| compound | symmetry | system | functional | remark | result |
|---|---|---|---|---|---|
| FeH3Na | P6_3/mmc, hexagonal | Cr_Fe, site fraction 1/6 | PBEsol+DMFT | - | largest lasting moment of a d shell in the paramagnet 2.963 μB; largest instantaneous moment of a d shell 3.234 μB |
| Co4Ga3Zn | R-3m, rhombohedral | (10-10)-oriented surface, 4.6 Å slab | PBEsol | - | mean distance to the nearest neighbour 2.341 Å; distance between the film's outermost nuclei 4.955 Å; shortest distance between two atoms 2.273 Å |
| Al5Co4Si | C2/m, monoclinic | (010)-oriented surface, 7.9 Å slab | r2SCAN | - | mean distance to the nearest neighbour 2.347 Å; distance between the film's outermost nuclei 6.069 Å; shortest distance between two atoms 2.240 Å |
| Ga4La3 | Immm, orthorhombic | - | r2SCAN | - | lattice constant a 4.256 Å; lattice constant b 4.538 Å; lattice constant c 19.10 Å; density 6.265 g/cm³; mean distance to the nearest neighbour 2.832 Å; mean distance from Ga to its 2 nearest neighbours 2.536 Å |
| Bi4SeTe5 | C2/m, monoclinic | - | mBEEF | doubtful: it includes the strain energy of another functional's geometry | formation energy -0.13 eV per atom |
| Ge2Sc2Se5 | Cm, monoclinic | (010)-oriented surface, 10.9 Å slab | LDA | - | calculated smallest direct gap 1.470 eV |
| InAl2BAs4 | R3m | - | r2SCAN | - | lattice constant a 3.950 Å; lattice constant c 39.09 Å |
| B2Rh5Sc2Ti | P4/mbm, tetragonal | La_Sc, site fraction 1/8 | PBEsol | - | substitution energy 1.88 eV |
| AlCuNb | I4mm, tetragonal | (110)-oriented surface, 12.2 Å slab | r2SCAN+SOC | - | density of states within about 0.2 eV of the Fermi level 0.483 states/eV per atom |
| CoNi4Pd3 | I4/mmm, tetragonal | (100)-oriented surface, 3.7 Å slab | HISS | doubtful: the cells may be in different spin or electronic states, so their differences needn't come from the stated change | density of states within about 0.2 eV of the Fermi level 0.215 states/eV per atom; spin polarisation near the Fermi level 6.01 %; largest spin moment on one atom 1.923 μB |
| Ga4In2P3Sb3 | P3m1, trigonal | neutral Sb_In (next to 3 P and 1 Sb), relative to the pure elements, supercell of 48 atoms | AM05 | doubtful: it includes the strain energy of another functional's geometry | formation energy 1.82 eV |
| N3Sr3V | Cmcm, orthorhombic | - | GW (G₀W₀@r2SCAN) | - | calculated widest gap near the Fermi level 1.352 eV; calculated gap between filled and empty levels 1.352 eV |
| AsIn3P2 | P6_3mc, hexagonal | (10-10)-oriented surface, 10.9 Å slab | PBEsol | - | ionization energy 4.98 eV |
| Co2Fe | P4/mmm, tetragonal | neutral V_Co (next to 8 Fe), 24-atom host supercell | PBEsol | - | density of states within about 0.4 eV of the Fermi level 1.036 states/eV per atom; spin polarisation near the Fermi level -67.78 %; net spin moment of the cell 47.41 μB; largest spin moment on one atom 2.737 μB |
| Sc4H11F | Cm | neutral Sc vacancy (next to 11 H), 32-atom cell, from the pure elements | LDA | doubtful: it includes the strain energy of another functional's geometry | formation energy 5.36 eV |
| AcHO2 | P2_1/m, monoclinic | (100)-oriented surface, 8.7 Å slab | r2SCAN+D3(BJ)-ATM | doubtful: it includes the strain energy of another functional's geometry | surface energy 0.64 J/m² |
| Ce2HLiO3 | Immm, orthorhombic | - | HSE06 | doubtful | calculated band gap 0.96 eV |
| O5Sc2Ti | Cmcm, orthorhombic | (001)-oriented surface, 15.0 Å slab | LDA | doubtful: it includes the strain energy of another functional's geometry | surface energy 1.25 J/m² |
| AlNi7 | Fm-3m, cubic | Cd_Al, site fraction 1/4 | PBEsol | - | substitution energy 2.37 eV |
| HgP2 | P4_32_12, tetragonal | - | MS-PBEl | - | calculated widest gap near the Fermi level 1.399 eV; calculated gap between filled and empty levels 1.399 eV |
| TiGe3O8 | Pmmm | - | DD-RSH-CAM | - | calculated widest gap near the Fermi level 4.492 eV; calculated gap between filled and empty levels 4.492 eV |
| Al3Ge2La | P6_3/mmc, hexagonal | neutral Al_La, relative to the pure elements, supercell of 48 atoms | r2SCAN | - | formation energy 4.45 eV |
| Ir5Rh4 | I4/mmm, tetragonal | (100)-oriented surface, 4.0 Å slab | HLE17 | - | work function 4.81 eV |
| NbRb3Se3Te | Cmc2_1, orthorhombic | - | LDA | doubtful: it includes the strain energy of another functional's geometry | formation energy -1.08 eV per atom |
| CoCr3 | Pm-3n, cubic | neutral V_Cr, 32-atom host supercell | r2SCAN | doubtful | mean outward shift of the defect site's first shell of neighbours -0.030 Å; largest shift of a host atom 0.199 Å |
| CLa6Sb2 | Fm-3m, cubic | (111)-oriented surface, 5.8 Å slab | mBEEF | - | density of states within about 0.2 eV of the Fermi level 1.602 states/eV per atom |
| Co6Cu | C2/m, monoclinic | (001)-oriented surface, 7.3 Å slab | HSE06 | - | work function 4.14 eV |
| Mg2ZnZr2 | I4/mmm, tetragonal | - | PBEsol | - | volume 20.1 Å³ per atom |
| C15 EuPt2 | - | Co_Pt, site fraction 1/16 | PBEsol | doubtful | substitution energy 1.37 eV |
| As2Ge | - | neutral V_Ge (site 2 of 2) in a sheet, 48-atom host supercell | HISS | - | ionization energy 5.78 eV |
| AsCu3S4 | P-43m, cubic | Be_As, site fraction 1/4 | r2SCAN+SOC | - | density of states within about 0.4 eV of the Fermi level 0.460 states/eV per atom |
| AlFeMgO4 | Imma, orthorhombic | neutral Fe_Mg, 28-atom host supercell | HSE06 | - | calculated gap between filled and empty levels 1.177 eV; net spin moment of the cell 4 μB; largest spin moment on one atom 4.151 μB |